Simulation summary

bare C54-TiSi2(001) versus amorphous Si3N4 with 4.3 NH2 and 4.3 NH per nm², initial uptake of bis(acetylacetonato)dioxomolybdenum with no inhibitor, gas-phase precursor at a pressure of 10 Pa
functional: transition-state theory on optB88-vdW//r2SCAN+rVV10 (no better than guessing on published processes)
remark: r2SCAN+rVV10 missed its lab check on sticking probabilities; first steps on ideal surfaces, not a film's selectivity; one patch of a glass that a learned potential made; the slab has a lower form; this approach missed its lab check on selectivity; uptake on Si3N4 may be too low; uptake on TiSi2(001) may be too high
lg of the uptake rate on TiSi2(001) relative to that on Si3N4, at 150 °C: 0.1
lg of the uptake rate on TiSi2(001) relative to that on Si3N4, at 250 °C: 0.8
lg of the uptake rate on TiSi2(001) relative to that on Si3N4, at 350 °C: 1.7